Calculated properties

formula, case, functional, remark, result
bare Si(001)-(2×1) surface with rebonded SB steps, "reaction SiH3Cl(g) → SiH2Cl* + H* (dissociative adsorption) at the two atoms of the upper terrace's last dimer (bare Si and bare Si), lateral cell area of 4.73 nm²", transition-state theory on RPBE//r2SCAN+rVV10, "r2SCAN+rVV10 missed its lab check on barriers; the steps were kept buckled, though a level form with spins is lower in some methods", "log10 of the rate of crossing the barrier in s⁻¹ (from the gas at 1 Torr, per free site, 400 °C) 0.1; log10 of the rate of crossing the barrier in s⁻¹ (from the gas at 1 Torr, per free site, 600 °C) 0.5; log10 of the rate of crossing the barrier in s⁻¹ (from the gas at 1 Torr, per free site, 800 °C) 0.8; log10 of the rate of crossing the barrier in s⁻¹ (from the gas at 1 Torr, per free site, 1000 °C) 1.0"
a-SiO2 with F at an areal density of 4.1 × 10¹⁴ cm⁻², "etch step (*O)SiF3 + H2O(g) → *OH + SiF3(OH)(g) (H2O breaking the last Si-O back bond; once the site has reacted with 1 HF), at the silicon atom originally bound to fluorine at 1.56, 1.57 and 1.57 Å and to oxygen at 1.61 Å, with the 1.61 Å bond being cleaved, 1.45 nm² slab model", transition-state theory on HSE06-D3(BJ)//r2SCAN+rVV10, "r2SCAN+rVV10 missed its lab check on barriers; one patch of a glass that a learned potential made; one site of one small amorphous model; the surface is metastable, as it has a lower form", "log10 of the rate of crossing the barrier in s⁻¹ (from the gas at 1 Torr, per free site, 25 °C) -8.9; log10 of the rate of crossing the barrier in s⁻¹ (from the gas at 1 Torr, per free site, 250 °C) -4.2; log10 of the rate of crossing the barrier in s⁻¹ (from the gas at 1 Torr, per free site, 600 °C) -1.6; log10 of the rate constant of crossing the barrier in s⁻¹ (from the adsorbed state, 25 °C) -2.1; log10 of the rate constant of crossing the barrier in s⁻¹ (from the adsorbed state, 250 °C) 3.9"
"Si0.5Ge0.5(100), with OH on each dimer's Si and H on its Ge, on alternate sides of the row", "etch step (*Ge)2(*GeH)Si(OH) + HF(g) → (*Ge)2(*GeH)SiF + H2O(g) (HF replacing OH), at the Si that starts bonded to O at 1.66, Ge at 2.39, Ge at 2.39 and Ge at 2.46 Å, whose 1.66 Å bond breaks, 1.22 nm² cell", transition-state theory on r2SCAN+rVV10, this method missed its lab check on barriers; one random arrangement of the alloy, "log10 of the rate of crossing the barrier in s⁻¹ (from the gas at 1 Torr, per free site, 250 °C) -2.3; log10 of the rate of crossing the barrier in s⁻¹ (from the gas at 1 Torr, per free site, 600 °C) -0.5; log10 of the rate constant of crossing the barrier in s⁻¹ (from the adsorbed state, 25 °C) -6.5; log10 of the rate constant of crossing the barrier in s⁻¹ (from the adsorbed state, 250 °C) 1.5; log10 of the rate constant of crossing the barrier in s⁻¹ (from the adsorbed state, 600 °C) 5.8"